compound; space group; system; theory; remark; result
Ge2S2TeSe; -; 2D form, -0.8% biaxial strain in its plane; DFT (r2SCAN); doubtful; WF 4.78 eV
CsBi2; Fd-3m; -; r2SCAN+D4; -; average volume per atom 38.6 Å³ per atom